First-principles data

[r²SCAN on HSE06 geometries] diamond cubic Si (space group Fd-3m), B on Si's site next to In on Si's site, charge -1, spin 1/2, about C3v symmetry, nucleus: Si with 4 Si at 2.35 to 2.36 Å, 6.25 Å from the atom with the most spin, mean of 3 alike (remark: the isotropic part lacks core polarization): isotropic ²⁹Si hyperfine parameter A_iso = -7.06 MHz, axial component b of the ²⁹Si hyperfine tensor (A∥ = a + 2b) = -2.90 MHz